Computed values

NbMoO4 (C2/m) | r²SCAN+D4 | magnetization M 0.00 μB per atom
AgCsF5 (Ima2) | r²SCAN+rVV10 (remark: the magnetic order is undecided) | magnetization M 0.14 μB per atom
NiMg6O8 (Fm-3m) | r²SCAN+U | magnetization M 0.00 μB per atom
Co2MnTaAs2 (P21/m) | DFT-PBE | magnetization M 0.00 μB per atom
Na2S2O7 (sodium disulfate) (P1) | DFT-PBE | magnetization M 0.00 μB per atom
MoVS2Br2 (Imm2) | r²SCAN+D4 | magnetization M 0.17 μB per atom
RbAuCl3 (C2/m) | HSEsol | magnetization M 0.00 μB per atom
orthorhombic germanium selenide | r²SCAN+rVV10 | magnetization M 0.00 μB per atom
SnPtZr (P-62m) | DFT-r2SCAN | magnetization M 0.00 μB per atom
Na6Fe4O9 (C2) | DFT-r2SCAN | magnetization M 0.00 μB per atom
RbICl (C2/m) | DFT-PBE | magnetization M 0.00 μB per atom
PdAgF6 (P-1) | r²SCAN+rVV10 (remark: the magnetic order is undecided) | magnetization M 0.00 μB per atom
Br (I41/amd) | r²SCAN+D3 | magnetization M 0.00 μB per atom
Co2SrP2N (I4/mmm) | DFT-r2SCAN (remark: the magnetic order is undecided) | magnetization M 0.09 μB per atom
vacancy-ordered double perovskite Rb2TeBr6 (Fm-3m) | HSEsol | magnetization M 0.00 μB per atom
LuO(OH) (lutetium oxyhydroxide) (Pnma) | r²SCAN+D4 | magnetization M 0.00 μB per atom